Calculated properties

crystal; space group; case; theory; remark; result
YLaO₂ (101̄0) surface; R3̄m; 11.0 Å film; MACE-MPA-0 (machine-learned potential); -; surface energy 0.51 J/m2
InAuLa; -; (001)-cut slab, about 12 Å thick (on the ordered crystal's own axes), with Sr for the outermost La; r2SCAN; -; density of states within about 0.2 eV of the Fermi level 0.681 states/eV per atom
Sr2NF; Fd-3m; (001) surface, 5.3 Å film; r2SCAN; -; surface energy 0.52 J/m2
Sn₄Co; I4₁/acd; -; PBEsol; -; energy of formation -0.12 eV/atom
FeSi2; P4/mmm; Sb substituting for Fe, 1 in 8; PBEsol; -; substitution energy 6.98 eV
Li₆NCl₃ (112̄0) surface; P3̄m1; 5.4 Å film; PBEsol; -; electron affinity 1.59 eV
In6P4AsSb; C2; neutral P vacancy (site 4 of 4), 36-atom cell; HSE06; doubtful; net spin moment of the cell 1 μB
Ru₂B₃; P6₃/mmc; Ga_B (3-fold site), 16.7% Ga; PBEsol; -; density of states within about 0.4 eV of the Fermi level 0.308 states/eV per atom